Task: estimate the GW (G₀W₀@r2SCAN) result for ordered CdS0.2Te0.8 [No. 8].
Answer: computed widest DOS gap near the Fermi level EF 1.288 eV and computed electronic gap between occupied and empty levels 1.288 eV